Computed values

hexagonal HfPtGe (P-62m) | SCAN | volume 16 A^3/atom
Mn2V3Pt2Ni3 (P4/mmm) | PET-OMat-S (machine-learned potential) | lowest zone-centre optic mode frequency (negative when imaginary) 49.87 cm⁻¹